Compound  System  Functional  Remark  Hf 4f7/2 BE (vs. E_vac of the adsorbate-free surface, one-point calibration to experiment) [eV]
OH-terminated m-HfO₂(001) (7.6 bridging OH nm⁻²)  surface Hf atom (bonded to 6 O, and to O of the adsorbate; 1.0 Å below the adsorbate-free surface's top heavy atom) beside intact adsorbed hexafluoroacetylacetone (enol), θ = 0.95 nm⁻²  PBEsol ΔSCF on r²SCAN+rVV10 geometries  its lab check passed, but had no case like this; its calibration, in a metal, may not carry over; at best metastable, as a reacted form is lower; less sure for a transition metal in a compound  20.99